Simulation summary

Formula & Case & Theory & Remark & Result \\
\hline
methylated a-SiO$_2$ (SiOCH model) with 2.8 Si-CH$_3$ and 1.4 OH per nm² & inhibitor layer of butyltrihydroxysilane (bound by Si(nBu)(OH)3 → SiC4H11O3* + H*, opening a bond of the surface), supercell area of 1.45 nm² & rev-vdW-DF2//r2SCAN+rVV10 & r2SCAN+rVV10 missed its lab check on layers' densities and losses; one patch of a glass that a learned potential made; the slab may have a lower form & θ$_{sat}$, until sites run out or further molecules gain over 0.5 eV less than the first 2.8 molecules per nm² \\
clean TiN(100) surface & inhibitor layer of butyltrihydroxysilane (bound by Si(nBu)(OH)3 → SiC4H11O3* + ½ H2), supercell area of 1.78 nm² & optB88-vdW//r2SCAN+rVV10 & r2SCAN+rVV10 missed its lab check on layers' densities and losses; its electronic state is in doubt & θ$_{sat}$, until sites run out or further molecules gain over 1.6 eV less than the first 5.6 molecules per nm² \\